Calculated properties

According to SCAN, K2SnAs2 [Ibam, #72] has a harmonic average of the effective mass of holes over crystal directions of 1.395 m₀.

At the PBE level, VHfTaC3 [P-3m1, #164] (+0.8% uniaxial strain along [0001]) shows a cell parameter a of 3.149 angstrom, a c lattice constant of 15.37 angstrom, a calculated density of 11.23 g/cm^3, an average nearest-neighbour interatomic distance of 2.200 angstrom, a shortest Hf–X distance (X in the first shell) of 2.265 angstrom and a maximum first-shell bond length around hafnium of 2.315 angstrom.

At the PET-OMat-S (machine-learned potential) level, Li2CdSn [Fm-3m, #225] shows a V/N of 19.0 A^3/atom.

According to vdW-DF-cx, rock-salt HfN [Fm-3m] (remark: without LO-TO splitting) has a maximum zone-center phonon frequency (no LO-TO splitting) of 510 cm-1.